crystal  space group  case  method  result
MgNi2Sb  P63/mmc  (10-12) surface, no spin  r²SCAN  vacuum work function 4.1 eV
GaAg6Mg2  P-62m  -  r2SCAN+rVV10  shear elastic modulus 35 GPa; modulus of elasticity in tension 93 GPa
AlZnAsSe  Pmm2  -  r2SCAN+rVV10  theoretical smallest direct gap 1.53 eV
Ti2Si  I4/mcm  (201) slab  DFT-LDA  surface energy σ 2.7 J/m2